Computed values

Task: estimate the AM05 result for a Pb-for-Al substitution in elpasolite AlF6NaRb2 (1 out of 4).
Answer: net spin moment of the cell 0.999 μB and largest spin moment on one atom 0.311 μB

Task: estimate the MVS result for a neutral P-site vacancy in As2B4PSb (No. 25) (simulation box of 32 atoms) (remark: doubtful: the moment doesn't fit the electron count, so bands are partly filled on this k-mesh).
Answer: net spin moment of the cell 0.502 μB and largest spin moment on one atom 0.167 μB

Q: What does r2SCAN+D4 give for P substituting for O (site 1 of 3) in NaH3N2C2O3 (P21/m) (1 in 12)?
A: The net spin moment of the cell is 1 μB and the largest spin moment on one atom is 0.249 μB.

Q: What does DFT-LDA give for a Si-for-N substitution (next to 1 Al and 3 Ga) in AlGa3N4 (No. 25) (1 out of 16)?
A: The net spin moment of the cell is 0.987 μB and the largest spin moment on one atom is 0.189 μB.

Task: estimate the r2SCAN+D3(BJ) result for Zn substituting for Ag in AuAgF5 (C2/c) (1 in 4).
Answer: net spin moment of the cell 1 μB and largest spin moment on one atom 0.524 μB

Q: What does r2SCAN+rVV10 give for a Mn-for-Zr substitution in m-O2Zr (1 out of 8)?
A: The net spin moment of the cell is 3 μB and the largest spin moment on one atom is 2.643 μB.

Q: What does r2SCAN meta-GGA give for an As-for-Se substitution in Cd6SSe2Te3 (No. 25) (1 out of 4) (remark: doubtful: the moment doesn't fit the electron count, so bands are partly filled on this k-mesh)?
A: The net spin moment of the cell is 0.556 μB and the largest spin moment on one atom is 0.179 μB.

Task: estimate the GAM result for a Rh-for-Mg substitution in cubic GeMg2 (x_Rh = 3.12%) (remark: doubtful: the moment doesn't fit the electron count, so bands are partly filled on this k-mesh).
Answer: net spin moment of the cell 1.472 μB and largest spin moment on one atom 0.510 μB

Task: estimate the CAM-B3LYP result for a Sb-for-Mn substitution in Li2MnSe4Sn (No. 82) (1 out of 4) (remark: doubtful: the k-mesh, or the interpolation on it, may be too coarse).
Answer: net spin moment of the cell 4 μB

Task: estimate the DFT-LDA result for a Se-for-S substitution (3-fold site) in cubic GaMo4S8 (x_Se = 12.5%).
Answer: net spin moment of the cell 0.000 μB and largest spin moment on one atom 0.000 μB

Task: estimate the r2SCAN meta-GGA result for a Ta-for-Ti substitution in ordered inverse spinel O4TiZn2 (1 out of 4).
Answer: net spin moment of the cell 1 μB and largest spin moment on one atom 0.349 μB

Task: estimate the r2SCAN meta-GGA result for a Hf-for-Ca substitution in CaO5V2 (No. 11) (1 out of 4).
Answer: net spin moment of the cell 0.000 μB and largest spin moment on one atom 1.158 μB

Task: estimate the DFT (PBEsol) result for the neutral Lu self-interstitial in ClLuO4W (No. 2) (simulation box of 28 atoms) (remark: doubtful).
Answer: net spin moment of the cell 1 μB and largest spin moment on one atom 0.524 μB

Task: estimate the DFT (PBEsol) result for a Cl-for-O substitution (next to 2 Si) in O7Si2V2 (No. 227) (1 out of 28).
Answer: net spin moment of the cell 17 μB and largest spin moment on one atom 1.831 μB

Q: What does r2SCAN meta-GGA give for a Ge-for-Ga substitution (site 2 of 2) in Ag2CdGa2S8Zn3 (No. 1) (1 out of 4)?
A: The net spin moment of the cell is 1 μB and the largest spin moment on one atom is 0.187 μB.

Q: What does HSE06 hybrid DFT give for a neutral O-site vacancy in Ba2BiFeO6 (No. 139) (simulation box of 30 atoms) (remark: not the ground state)?
A: The net spin moment of the cell is 11.06 μB and the largest spin moment on one atom is 3.762 μB.